An oxygen-site vacancy paired with germanium incorporated on the yttrium sublattice in cubic yttrium oxide (ground-state configuration in each charge state) was studied in DD-r2SCAN (remark: not checked against measurements), where its (1+/1-) charge transition level above the VBM equals 5.10 eV, its d(E$_{T}$ − E$_{V}$)/dp, +1/-1 level equals 28 meV/GPa and its pressure dependence of the (+1/-1) level depth below E$_{C}$, d(E$_{C}$ − E$_{T}$)/dP equals 1 meV/GPa.